Calculated properties

Task: estimate the r²SCAN result for Ti₃Fe₃Ir₃Ga₂Ge [Imm2, no. 44] (remark: the magnetic order is undecided).
Answer: net magnetization 0.04 μ_B/atom

Task: estimate the r2SCAN+U result for Li₂Al₂VO₅ [R3m, no. 160].
Answer: net magnetization 0.00 μ_B/atom

Q: What does r2SCAN+U give for YCo(BO₃)₂ [C2/c, no. 15]?
A: The net magnetization is 0.00 μ_B/atom.

Q: What does r2SCAN+U give for Cu₂FeF₆ [P1, no. 1]?
A: The net magnetization is 0.00 μ_B/atom.

Q: What does r2SCAN+rVV10 give for PtSiSb₂ [P2₁/c, no. 14]?
A: The net magnetization is 0.00 μ_B/atom.

Q: What does r2SCAN+rVV10 give for SrIr2O5 [P-1]?
A: The net magnetization is 0.00 μ_B/atom.

Task: estimate the r2SCAN+rVV10 result for YPSe3 [P-1].
Answer: net magnetization 0.00 μ_B/atom

Q: What does r²SCAN give for GaBN₂ [P2₁, no. 4]?
A: The net magnetization is 0.00 μ_B/atom.

Q: What does r²SCAN give for LaSc₂Ge₃ [P-1, no. 2]?
A: The net magnetization is 0.00 μ_B/atom.

Task: estimate the r2SCAN+rVV10 result for Li2Y2Ge2Mo9O24 [R3m].
Answer: net magnetization 0.00 μ_B/atom

Task: estimate the r²SCAN result for Zn4BeO5 [Pna21].
Answer: net magnetization 0.00 μ_B/atom

Q: What does r2SCAN+rVV10 give for Zr2PtSb4 [Pm]?
A: The net magnetization is 0.00 μ_B/atom.

Task: estimate the GGA-PBEsol result for Ti₁₂Mn₁₂N₅ [F-43m, no. 216].
Answer: net magnetization 0.07 μ_B/atom

Q: What does rev-vdW-DF2 give for Ge₂Se₃ [R-3m, no. 166]?
A: The net magnetization is 0.00 μ_B/atom.

Task: estimate the r²SCAN result for Mn4Pd [I4/m].
Answer: net magnetization 0.00 μ_B/atom

Q: What does r2SCAN+U give for molybdenum(IV) oxide [I4₁/amd, no. 141]?
A: The net magnetization is 0.67 μ_B/atom.

Task: estimate the r²SCAN result for SrScO [Cmcm, no. 63].
Answer: net magnetization 0.00 μ_B/atom

Task: estimate the r²SCAN result for Sc₄ZrN₂ [R-3m, no. 166] (remark: the magnetic order is undecided).
Answer: net magnetization 0.21 μ_B/atom

Task: estimate the r²SCAN result for TiMn₂Rh [P4mm, no. 99].
Answer: net magnetization 0.01 μ_B/atom

Q: What does r2SCAN+U give for Mn₄Ta₂O₉ [P-3c1, no. 165]?
A: The net magnetization is 0.00 μ_B/atom.

Task: estimate the r2SCAN+rVV10 result for Cu₂ZnGeTe₃S [Cm, no. 8].
Answer: net magnetization 0.00 μ_B/atom

Q: What does r2SCAN+U give for CuGaCrO4 [Imma]?
A: The net magnetization is 0.00 μ_B/atom.

Task: estimate the r2SCAN+rVV10 result for Cu₂CoSe₃ [P321, no. 150].
Answer: net magnetization 0.00 μ_B/atom

Task: estimate the r²SCAN result for BaB₃C₂N [C2, no. 5].
Answer: net magnetization 0.00 μ_B/atom

Q: What does GGA-PBEsol give for Cr₆CN₃ [R3, no. 146]?
A: The net magnetization is 0.00 μ_B/atom.

Task: estimate the r2SCAN+U+rVV10 result for Fe₄SI₆ [C2, no. 5].
Answer: net magnetization 0.00 μ_B/atom

Q: What does r2SCAN+rVV10 give for InHfPSe₆ [P2₁/c, no. 14]?
A: The net magnetization is 0.00 μ_B/atom.

Q: What does r²SCAN give for HfGe₃ [I4/mmm, no. 139]?
A: The net magnetization is 0.00 μ_B/atom.

Q: What does r²SCAN give for HfFeZn₂ [Fm-3m, no. 225]?
A: The net magnetization is 0.00 μ_B/atom.

Task: estimate the r²SCAN result for B₅O₃N₃ [Pmmn, no. 59].
Answer: net magnetization 0.00 μ_B/atom

Q: What does r²SCAN give for Tl₅PbSi₃ [R3m, no. 160]?
A: The net magnetization is 0.00 μ_B/atom.

Q: What does r²SCAN give for Pb₂ReTcO₆ [Imma, no. 74] (remark: the magnetic order is undecided)?
A: The net magnetization is 0.00 μ_B/atom.